DFT results

crystal & system & method & remark & infrared intensity (per cell, summed over both in-plane directions) [km/mol] \\
\hline
(101) surface of α-cristobalite SiO₂ with 4.9 Q³ silanols/nm² & band of the bend of OH bonded to Hf and Si (the higher in wavenumber of 2 such; one mode per cell) at the reacting site before the step Hf-O-H* + SiMe3(NMe2) → Hf-O-SiMe3* + HNMe2 (earlier: HfCl4 binds at O-H and loses Cl as HCl, then H2O replaces the grafted group's Cl with OH, releasing HCl (three times)), 1.6 nm² supercell & DFT-PBEsol & not checked against measurements; rough, from few k-points & 340 \\